{"compound": "Tl3VSe2S2", "space_group": "Fmm2", "method": "DFT-LDA", "energy of mixing from Tl3VS4 and Tl3VSe4 in the I-43m structure [meV/atom]": -2.211}